Calculated properties

* SiHMe3 adsorbed on hydroxylated monoclinic HfO2(-111), with 2.3 terminal OH and 2.3 bridging OH per nm², 0.76 intact molecules per nm²: HSE06-D3//r²SCAN+rVV10 (remark: not checked against measurements) adsorption energy (negative if bound) -0.93 eV
* MoF6/α-Al2O3(0001) (clean surface), 0.73 intact molecules per nm²: ωB97M-V//r²SCAN+rVV10 (remark: not checked against measurements; partly dissociated, with a bond stretched by over 18%; at best metastable, as a reacted form is lower in r2SCAN+rVV10; a bond of the surface opens) adsorption energy (negative if bound) -2.19 eV
* adsorbed Mo(CO)6 on bare Mo(110), 0.89 intact molecules per nm²: r²SCAN+rVV10 (remark: this method missed its lab check; partly dissociated, with a bond stretched by over 18%) adsorption energy (negative if bound) -5.35 eV
* AlMe2Cl adsorbed on bare monoclinic ZrO2(-111), 0.75 intact molecules per nm²: RPA@PBEsol//r²SCAN+rVV10 (remark: not checked against measurements; counts from the monomer, though the vapour can be largely dimers) adsorption energy (negative if bound) -2.58 eV
* fluorine adatom on fluorine-precovered rhodium (111) (13.9 × 10¹⁴ preadsorbed atoms/cm²), in-plane cell area 1.01 nm²: RPBE//rev-vdW-DF2 (remark: the same calculation in rev-vdW-DF2 missed its lab check on clean surfaces) adsorption energy (negative if bound) -0.92 eV, change in adsorption energy from the clean surface (positive if weaker) 2.31 eV
* AlCl3 on Si(111) terminated by one Cl atom per surface Si atom, 0.87 intact molecules per nm²: r²SCAN+rVV10 (remark: not checked against measurements; counts from the monomer, though the vapour can be largely dimers) adsorption energy (negative if bound) -0.36 eV
* InCl3 adsorbed on silanol-terminated α-cristobalite SiO2(101), 4.9 single (non-geminal) silanols per nm², 0.61 intact molecules per nm²: HSE06-D3//r²SCAN+rVV10 (remark: the same calculation in r2SCAN+rVV10 missed its lab check; counts from the monomer, though the vapour can be largely dimers) adsorption energy (negative if bound) -1.36 eV
* SiF4 adsorbed on Si-terminated t-WSi2(112): RPBE//rev-vdW-DF2 (remark: the same calculation in rev-vdW-DF2 missed its lab check) adsorption energy (negative if bound) 0.08 eV, formation energy (against HF(g), SiH4(g) and H2(g)) -4.55 eV
* atomic Cl adsorbed on bare θ-TaN(0001), ending in Ta, coverage of 1.12 × 10¹⁴ cm⁻²: RPBE (remark: the same calculation in r2SCAN+rVV10 missed its lab check; the surface is metastable, as it has a lower form) adsorption energy (negative if bound) -4.50 eV, adsorption energy (against half a free Cl2 molecule) -3.20 eV
* cyclo[CH(SiCl3)CHCHCHCH] ring on Si-terminated MoSi2(112) (tetragonal phase): rev-vdW-DF2 (remark: this method missed its lab check) adsorption energy (negative if bound) -1.91 eV, formation energy (against HCl(g), SiH4(g), CH4(g) and H2(g)) 1.53 eV
* HfF4 adsorbed on bare W(110), coverage 0.88 per nm², intact: vdW-DF2 (remark: the same calculation in r2SCAN+rVV10 missed its lab check) adsorption energy (negative if bound) -1.24 eV
* Ti(NMe2)4 adsorbed on bare MgO(100), 0.71 intact molecules per nm²: HSE06-D3//r²SCAN+rVV10 (remark: not checked against measurements) adsorption energy (negative if bound) -1.65 eV
* CF4 adsorbed on bare rutile TiO2(110), coverage 0.87 per nm², intact: rev-vdW-DF2//r²SCAN+rVV10 (remark: not checked against measurements; depends on the slab's thickness) adsorption energy (negative if bound) -0.28 eV
* GaMe3 adsorbed on hydroxylated β-Ga2O3(010), with 5.8 terminal OH and 5.8 bridging OH per nm², 0.73 intact molecules per nm²: rev-vdW-DF2//r²SCAN+rVV10 (remark: not checked against measurements) adsorption energy (negative if bound) -0.88 eV
* Zr(NMe2)4 adsorbed on Si0.5Ge0.5(100)-(2×1), with one H on each dimer atom, 0.82 intact molecules per nm²: RPBE-D3//r²SCAN+rVV10 (remark: not checked against measurements; one random arrangement of the alloy) adsorption energy (negative if bound) -0.65 eV
* SbMe3 adsorbed on bare Cu(111), 1.14 intact molecules per nm²: vdW-DF2 (remark: the same calculation in r2SCAN+rVV10 missed its lab check) adsorption energy (negative if bound) -0.72 eV
* CF2 adsorbed at the bare (10-10) facet of GaN, 1.01 intact molecules per nm²: r²SCAN+rVV10 (remark: not checked against measurements; a bond of the surface opens) adsorption energy (negative if bound) -2.69 eV
* Ta(NtBu)(NEt2)3 adsorbed on amorphous Si3N4 with 4.3 NH2 and 4.3 NH per nm², 0.43 intact molecules per nm²: RPBE-D3//r²SCAN+rVV10 (remark: not checked against measurements; one small patch, and a learned potential made the glass; the surface is metastable, as it has a lower form) adsorption energy (negative if bound) -1.24 eV
* Ni(iPr-amd)2 adsorbed on Al/Ni-terminated NiAl(110), iPr-amd: N,N'-diisopropylacetamidinate: RPBE//rev-vdW-DF2 (remark: the same calculation in rev-vdW-DF2 missed its lab check) adsorption energy (negative if bound) 1.00 eV, formation energy (against Ni(s), CH4(g), NH3(g) and H2(g)) 19.53 eV
* atomic N on the mono-Cl Ge(100) 2×1 dimer surface, coverage of 0.78 × 10¹⁴ cm⁻²: RPBE-D3//r²SCAN+rVV10 (remark: not checked against measurements; distant slab atoms move, so it may depend on the cell's size; a bond of the surface opens) adsorption energy (negative if bound) -3.66 eV, adsorption energy (against half a free N2 molecule) 1.40 eV
* BH3 adsorbed on Ir(111) already carrying 7.8 F adatoms per square nanometre, in-plane cell area 1.03 nm²: optB88-vdW//rev-vdW-DF2 (remark: the same calculation in rev-vdW-DF2 missed its lab check on clean surfaces) adsorption energy (negative if bound) -2.65 eV, change in adsorption energy from the clean surface (positive if weaker) -0.16 eV
* MoO2Cl2 adsorbed at the bare (110) facet of In0.5Ga0.5As, 0.69 intact molecules per nm²: ωB97M-V//r²SCAN+rVV10 (remark: the same calculation in r2SCAN+rVV10 missed its lab check; the alloy is an ordered stand-in) adsorption energy (negative if bound) -1.49 eV
* adsorbed AlHCl2 on Al-terminated Al3Ta(110): RPBE//rev-vdW-DF2 (remark: the same calculation in rev-vdW-DF2 missed its lab check) adsorption energy (negative if bound) -1.50 eV, formation energy (against Al(s), HCl(g) and H2(g)) -3.12 eV
* SF6 adsorbed on bare bixbyite Y2O3(111), coverage 0.52 per nm², intact: ωB97M-V//r²SCAN+rVV10 (remark: not checked against measurements; at best metastable, as a reacted form is lower in r2SCAN+rVV10) adsorption energy (negative if bound) -0.46 eV
* TiCl4 adsorbed on graphite(0001), 0.77 intact molecules per nm²: RPBE-D3//r²SCAN+rVV10 (remark: not checked against measurements) adsorption energy (negative if bound) -0.46 eV
* NH3 adsorbed on Ru(0001): rev-vdW-DF2 (remark: this method missed its lab check) adsorption energy (negative if bound) -1.19 eV
* CH3CH(CH3)NH2 on Ni/Si-terminated NiSi(111): rev-vdW-DF2 (remark: this method missed its lab check) adsorption energy (negative if bound) -1.57 eV, formation energy (against CH4(g), NH3(g) and H2(g)) 0.51 eV
* cyclo[C(CHCH3)CHCHCHCH] adsorbed on Al-terminated RuAl(100) precovered with 7.4 Al per nm², 1.07 nm² cell: optB88-vdW//rev-vdW-DF2 (remark: the same calculation in rev-vdW-DF2 missed its lab check on clean surfaces; an adsorbed state may be short-lived) adsorption energy (negative if bound) -2.05 eV, change in adsorption energy from the clean surface (positive if weaker) 0.63 eV
* CuCl* on Al-terminated θ-CuAl2(001) precovered by CH3* at 4.1 nm⁻², in-plane cell area 1.46 nm²: optB88-vdW//rev-vdW-DF2 (remark: the same calculation in rev-vdW-DF2 missed its lab check on clean surfaces; the surface itself rearranges; an adsorbed state may be short-lived; it may split as it lands) adsorption energy (negative if bound) -3.26 eV, change in adsorption energy from the clean surface (positive if weaker) 0.08 eV
* Hf(MeCp)2Me(OMe) adsorbed on 4H-SiC(0001), with one OH on each top Si atom, coverage 0.56 per nm², intact: ωB97M-V//r²SCAN+rVV10 (remark: not checked against measurements; an idealized termination) adsorption energy (negative if bound) -0.85 eV
* Ti(NMe2)4 adsorbed on bare InP(110), 0.68 intact molecules per nm²: HSE06-D3//r²SCAN+rVV10 (remark: the same calculation in r2SCAN+rVV10 missed its lab check) adsorption energy (negative if bound) -1.76 eV
* C2H4 adsorbed on a free monolayer of MoS2, coverage 0.72 per nm², intact: RPBE-D3//r²SCAN+rVV10 (remark: not checked against measurements) adsorption energy (negative if bound) -0.22 eV